Simulation summary

With r2SCAN+rVV10, we obtain for Pt(MeCp)Me3 adsorbed on bare Cu(111) (coverage 1.14 per nm², intact) a shortest bond from adsorbate C to surface Cu of 2.62 Å, a largest change in Pt-C bond length on adsorption of 0.032 Å and a largest change in C-C bond length on adsorption of 0.011 Å.